Simulation summary

## C6H6IN (P2_1/m)
r2SCANh results
calculated band gap: 4.45 eV

## Ti3MoCo2 (P-3m1)
PBEsol results
density of states within about 0.2 eV of the Fermi level: 0.558 states/eV per atom